Computed values

formula  space group  functional  D(EF) [per eV per atom]
Cs2AgHg2Br8  C2/m  r2SCAN+rVV10  0.17